We ran rev-vdW-DF2//r2SCAN+rVV10 on tetrakis(dimethylamido)hafnium adsorbed on a full inhibitor layer of trimethoxy(propyl)silane (bound by Si(nPr)(OMe)3 + H* → SiC5H13O2* + CH4O; 2.8 per nm²), less one molecule per cell, on amorphous SiO2 surface bearing 4.1 OH groups per nm² (1.45 nm² supercell) (remark: not checked against measurements; one patch of a glass that a learned potential made; the slab has a lower form) and found that its E_ads of the molecule (negative = bound) is -0.75 eV.